Calculations on B on Ga's site next to a vacancy of Ga in wurtzite GaN (P63mc) (charge -1, spin 1, about C1 symmetry, nucleus: Ga with 4 N at 1.93 to 1.99 Å, 1.99 Å from the atom with the most spin) with HSE06 (remark: the isotropic part lacks core polarization) yield an A_iso(⁶⁹Ga) of -48.9 MHz and an axial hyperfine coupling constant b of ⁶⁹Ga (with A∥ = a + 2b) of -0.87 MHz.